* Sc₃NiZn₂ [P4/mmm]: PBEsol lowest optical phonon at the zone centre (negative if imaginary) 99.01 cm⁻¹
* SrCaOTe [P6₃mc]: r²SCAN+D3(BJ)-ATM lowest optical phonon at the zone centre (negative if imaginary) 47.11 cm⁻¹, mean electronic relative permittivity 4.344, long-wavelength refractive index (mean over directions) 2.084
* BaLaO [P4/nmm]: HSE06 lowest optical phonon at the zone centre (negative if imaginary) 17.28 cm⁻¹
* YOsGe3 [I4mm]: r2SCAN lowest optical phonon at the zone centre (negative if imaginary) 88.18 cm⁻¹
* ordered Mg₀.₂₅Zn₀.₇₅O [R-3m]: PBEsol lowest optical phonon at the zone centre (negative if imaginary) 97.47 cm⁻¹, mean lattice thermal conductivity at 300 K 6.269 W/(m K), lattice thermal conductivity across the c axis at 300 K 6.873 W/(m K), lattice thermal conductivity along the c axis at 300 K 5.063 W/(m K), mean lattice thermal conductivity at 300 K with a single isotope of each element 6.360 W/(m K)
* InGaSbN [P4/nmm]: PET-MAD-S 1.6 (machine-learned potential) (remark: doubtful: it relaxed to a cell whose proportions differ from the given one's by over 8%) lowest optical phonon at the zone centre (negative if imaginary) -114.7 cm⁻¹
* BaAg₂SnTe₄ [I222]: optB88-vdW lowest optical phonon at the zone centre (negative if imaginary) 21.85 cm⁻¹
* Li₂YBiTe₄ [P2/m]: PBEsol lowest optical phonon at the zone centre (negative if imaginary) 32.03 cm⁻¹, mean electronic relative permittivity 12.28, long-wavelength refractive index (mean over directions) 3.504
* In3AlSbAs3 [Pmm2], at 2 GPa: PET-OMat-S (machine-learned potential) lowest optical phonon at the zone centre (negative if imaginary) 40.52 cm⁻¹
* W₅Mo₄ [I4/mmm], external pressure of 5 GPa: PBEsol lowest optical phonon at the zone centre (negative if imaginary) 122.3 cm⁻¹
* ordered AlP₀.₅As₀.₅ [R-3m]: HSE06 lowest optical phonon at the zone centre (negative if imaginary) 80.30 cm⁻¹
* YCuOSe [P4/nmm]: r2SCAN lowest optical phonon at the zone centre (negative if imaginary) 21.29 cm⁻¹
* ilmenite-type ZnSnO₃: SevenNet-0 (machine-learned potential) lowest optical phonon at the zone centre (negative if imaginary) 101.4 cm⁻¹
* tetragonal zircon BiVO4 [I41/amd], +2.25% biaxial strain in the (001) plane: PBEsol lowest optical phonon at the zone centre (negative if imaginary) 58.18 cm⁻¹
* Pb₃Ge₄ [R-3m]: PBEsol lowest optical phonon at the zone centre (negative if imaginary) 16.98 cm⁻¹
* BaMgAg [P4/nmm]: PBEsol lowest optical phonon at the zone centre (negative if imaginary) 53.36 cm⁻¹